{"compound": "Cu2HgSiSeTe3", "space_group": "Cm", "method": "hybrid DFT (HSE06)", "calculated lowest direct bandgap [eV]": 0.815}
{"compound": "BiAgSrBa", "space_group": "F-43m, no. 216", "system": "(110) facet, 5.7 Å film", "method": "hybrid DFT (HSE06)", "remark": "doubtful", "calculated lowest direct bandgap [eV]": 0.791}